Simulation summary

thermal ALD of Ru on Ru(0001) from Ru(CH2CHCHCH2)(CO)3, then CH3OH, doses: 10 Pa for 2 s then 100 Pa for 10 s, with 5 s purges
functional: a mean-field microkinetic model on RPBE//rev-vdW-DF2 (worse than guessing on published processes)
remark: this model missed its lab check; the precursor already loosens a ligand as it lands; the model has no sink for the precursor's carbon, so any that stays limits growth; no growth of Ru, with solid C favoured; that may be false, as this functional puts deposition too far uphill
net Ru growth per cycle (100 °C): 0.00 atoms/nm²
net Ru growth per cycle (200 °C): 0.00 atoms/nm²
net Ru growth per cycle (300 °C): 0.00 atoms/nm²
net Ru growth per cycle (400 °C): 0.00 atoms/nm²